Computed values

Formula & Space group & Case & Method & Result \\
\hline
chalcopyrite copper indium disulfide & - & Ti-for-Cu substitution, 25% Ti substitution & r²SCAN & cell parameter a 5.628 angstrom; cell parameter along the c axis 11.29 angstrom; mean distance between the dopant and its 4 nearest neighbours 2.428 angstrom; atomic volume change ΔΩ/Ω$_0$ 5.393 % \\
L12 Ni3Ge & Pm-3m & Nb substituting for Ni, 1 in 24 & r²SCAN & cell parameter a 3.566 angstrom; mean distance between the dopant and its 12 nearest neighbours 2.589 angstrom; atomic volume change ΔΩ/Ω$_0$ 2.843 % \\
Sc$_6$InS$_4$ & #11 & - & r²SCAN & cell parameter a 3.684 angstrom; b-axis length 18.89 angstrom; cell parameter along the c axis 6.421 angstrom \\
Au3Cu & Pm-3m & Hg substituting for Au, 16.7% Hg & r²SCAN & cell parameter a 4.045 angstrom; mean distance between the dopant and its 12 nearest neighbours 2.861 angstrom; atomic volume change ΔΩ/Ω$_0$ 2.556 % \\
ordered ZrS$_{1.5}$Se$_{0.5}$ & #12 & P-for-Se substitution, site fraction 1/6 & r2SCAN+D3(BJ) & cell parameter a 16.22 angstrom; b-axis length 3.694 angstrom; cell parameter along the c axis 12.25 angstrom; mean distance between the dopant and its 3 nearest neighbours 2.565 angstrom; atomic volume change ΔΩ/Ω$_0$ -1.028 % \\
Sr$_5$Ge$_2$Si & #140 & Pb-for-Si substitution, site fraction 1/4 & r²SCAN & cell parameter a 8.186 angstrom; cell parameter along the c axis 15.87 angstrom; mean distance between the dopant and its 8 nearest neighbours 3.583 angstrom; atomic volume change ΔΩ/Ω$_0$ 1.624 % \\
Ni$_4$Cu$_5$ & #139 & Fe-for-Ni substitution, site fraction 1/12 & r²SCAN & cell parameter a 7.496 angstrom; cell parameter along the c axis 3.539 angstrom; mean distance between the dopant and its 12 nearest neighbours 2.497 angstrom; atomic volume change ΔΩ/Ω$_0$ 0.545 % \\
V$_2$AuS$_4$ & #44 & - & r²SCAN & cell parameter a 3.204 angstrom; b-axis length 14.91 angstrom; cell parameter along the c axis 5.564 angstrom; D$_{calc}$ 5.337 g cm⁻³; nearest-neighbor distance averaged over all atoms 2.319 angstrom; shortest nearest-neighbor distance 2.291 angstrom \\
chalcopyrite copper gallium ditelluride & - & Cl-for-Te substitution, site fraction 1/16 & r²SCAN & cell parameter a 6.051 angstrom; cell parameter along the c axis 12.07 angstrom; mean distance between the dopant and its 4 nearest neighbours 2.854 angstrom; atomic volume change ΔΩ/Ω$_0$ 1.052 % \\
Ba$_3$Co$_4$Ge$_4$ & #217 & - & r²SCAN & cell parameter a 7.665 angstrom \\
HgZn3S3Te & P3m1 & P substituting for S (next to 3 Hg and 1 Zn), 1 in 12 & r²SCAN & cell parameter a 4.005 angstrom; cell parameter along the c axis 13.36 angstrom; mean distance between the dopant and its 4 nearest neighbours 2.380 angstrom; atomic volume change ΔΩ/Ω$_0$ -0.505 % \\
LaYGeSe & R3m & - & r²SCAN & cell parameter a 4.265 angstrom; cell parameter along the c axis 21.02 angstrom \\
Zr$_3$MoRh$_2$ & #164 & Pd-for-Rh substitution (site 1 of 3), site fraction 1/12 & r²SCAN & cell parameter a 4.662 angstrom; cell parameter along the c axis 11.39 angstrom; mean distance between the dopant and its 8 nearest neighbours 2.872 angstrom; atomic volume change ΔΩ/Ω$_0$ 0.290 % \\
Ga$_2$Al$_4$P$_3$Sb$_3$ & #115 & In-for-Ga substitution, 12.5% In substitution & r²SCAN & cell parameter a 4.120 angstrom; cell parameter along the c axis 17.52 angstrom; mean distance between the dopant and its 4 nearest neighbours 2.649 angstrom; atomic volume change ΔΩ/Ω$_0$ 0.922 % \\
Au$_4$In$_2$Sb & #166 & - & r²SCAN & cell parameter a 3.747 angstrom; cell parameter along the c axis 38.28 angstrom; D$_{calc}$ 12.19 g cm⁻³; nearest-neighbor distance averaged over all atoms 2.820 angstrom; shortest nearest-neighbor distance 2.797 angstrom \\
InGa6AlN8 & F-43m & - & GGA-PBEsol & cell parameter a 9.094 angstrom \\